crystal; space group; case; functional; remark; Σμ_i over all atoms in the 24-atom cell [Bohr magnetons]
cobalt disilicide; Fm-3m; freestanding nanowire (growth direction [110], diameter 1.01 nm), 24 atoms per repeat, as Co8Si16; DFT (r2SCAN); "magnetic here, unlike the bulk, perhaps spuriously; another spin state competes"; 0.15